Calculated properties

SbTe₄(203̄) (C2/m) was studied in r2SCAN+rVV10 (remark: perhaps lowered by a distortion), where its γ_surf equals 0.2 J/m^2.

Mo₈BS₁₆Br₃(0001) (P3̄) was studied in r2SCAN+rVV10, where its γ_surf equals 0.1 J/m^2.

NbRuB₂(010) (Pmc2₁) was studied in DFT (PBEsol), where its γ_surf equals 2.7 J/m^2.

Os₄AlSi₃(110) (P4/mmm) was studied in DFT (PBEsol), where its γ_surf equals 2.3 J/m^2.

NaMgScTeSe₂(0001) (R3̄m) was studied in DFT (r2SCAN), where its γ_surf equals 0.5 J/m^2.

The (112) surface of K2Au3 (Immm) was studied in DFT (PBEsol), where its γ_surf equals 0.4 J/m^2.

The (010) surface of Nb3W (Pmma) was studied in DFT (r2SCAN), where its γ_surf equals 2.5 J/m^2.

KAu₅(303̄1) (P6/mmm) was studied in DFT (r2SCAN), where its γ_surf equals 0.8 J/m^2.